distorted form of the adsorbate-free c-TaN(100) surface, surface N atom (bonded to 5 Ta, and to W of the adsorbate; 0.5 Å below the adsorbate-free surface's top heavy atom) beside reacted W(NtBu)2(NMe2)2 (split into C10H24N3W (on N and Ta) and C2H6N (on Ta)), surface coverage 0.65 nm⁻²
functional: r²SCAN on r²SCAN+rVV10 geometries
remark: the thin slab distorts; the surface is metastable, as it has a lower form; other products may be lower
Bader charge on N in the ground state: -1.77 e
atoms-in-molecules (AIM) charge on N with the core vacancy present and its charge counted: -1.47 e

wurtzite AlN (P63mc), Ge on Al's site next to Zr on Al's site, charge 0
functional: r2SCAN
atoms-in-molecules (AIM) charge of one nitrogen atom 3.3 Å from the defect's center: -2.42 e
average net Bader charge of 2 aluminum atoms at a distance of 3.4 Å from the defect centre: 2.41 e
atoms-in-molecules (AIM) charge of one nitrogen atom 3.4 Å from the defect's center: -2.24 e
atoms-in-molecules (AIM) charge of one aluminum atom 3.7 Å from the defect's center: 2.44 e
atoms-in-molecules (AIM) charge of one aluminum atom 3.9 Å from the defect's center: 2.42 e
average net Bader charge of 2 nitrogen atoms at a distance of 4.2 Å from the defect centre: -2.40 e

bare β-Si3N4(0001), N atom (bonded to C and W, and to Si of the surface) of intact adsorbed W(NtBu)2(NMe2)2, coverage 0.67 per nm²
functional: r²SCAN on r²SCAN+rVV10 geometries
remark: the surface is metastable, as it has a lower form; partly dissociated, with a bond stretched by over 18%; less sure, as electrons probably drifted into a level that the hole pulls down
atoms-in-molecules (AIM) charge on N with the core vacancy present and its charge counted: -1.34 e
adsorbate's uptake of Bader electrons in response to core ionisation (overstates the charge transfer): 0.32

gallium nitride, Ca_Ga–Hᵢ pair, q = 0
functional: r2SCAN
mean net Bader charge of 2 nitrogen atoms located 3.3 Å from the center of the defect (algebraically higher of 2 site types there): -1.61 e
atoms-in-molecules (AIM) charge of one nitrogen atom 3.4 Å from the defect's center: -1.62 e
average net Bader charge of 3 gallium atoms at a distance of 3.9 Å from the defect centre: 1.61 e

clean Si(111) 2×2, adatom/rest-atom reconstructed, N atom (bonded to 2 C and Si, and to Si of the surface) of intact adsorbed SiMe3(NMe2), surface coverage 0.65 nm⁻²
functional: r²SCAN on r²SCAN+rVV10 geometries
remark: the real surface's full reconstruction is left out
Bader charge on N in the ground state: -1.61 e
atoms-in-molecules (AIM) charge on N with the core vacancy present and its charge counted: -1.39 e
adsorbate's uptake of Bader electrons in response to core ionisation (overstates the charge transfer): 0.20

clean Cu(111), N atom (bonded to 2 C and Si) of intact adsorbed SiH2(NEt2)2, surface coverage 0.67 nm⁻²
functional: r²SCAN on r²SCAN+rVV10 geometries
Bader charge on N in the ground state: -1.56 e
atoms-in-molecules (AIM) charge on N with the core vacancy present and its charge counted: -1.34 e
adsorbate's uptake of Bader electrons in response to core ionisation (overstates the charge transfer): 0.53

dried a-SiO₂ slab with a free OH coverage of 1.4 nm⁻² and strained Si exposed at the surface, N atom (bonded to 2 C and Zr; one of 3 alike) of intact adsorbed Zr(NEtMe)4, surface coverage 0.69 nm⁻²
functional: r²SCAN on r²SCAN+rVV10 geometries
remark: one small patch, and a learned potential made the glass; the surface is metastable, as it has a lower form; at best metastable, as a reacted form is lower
Bader charge on N in the ground state: -1.30 e
atoms-in-molecules (AIM) charge on N with the core vacancy present and its charge counted: -1.21 e
adsorbate's uptake of Bader electrons in response to core ionisation (overstates the charge transfer): 0.10
initial-state N 1s CLS range over like atoms (max − min): 0.18 eV

hydroxylated cubic bixbyite In₂O₃(111) (3.4 bridging OH/nm²), N atom (in C8H24N4Ta; bonded to 2 C and Ta; accepting an H bond from O; one of 2 alike) of the adsorbed product of the step O-H* + Ta(NMe2)5 → O-Ta(NMe2)4* + HNMe2, surface coverage 0.56 nm⁻²
functional: r²SCAN on r²SCAN+rVV10 geometries
remark: the product may have lower forms
Bader charge on N in the ground state: -1.28 e
atoms-in-molecules (AIM) charge on N with the core vacancy present and its charge counted: -1.20 e
adsorbate's uptake of Bader electrons in response to core ionisation (overstates the charge transfer): 0.17
initial-state N 1s CLS range over like atoms (max − min): 0.11 eV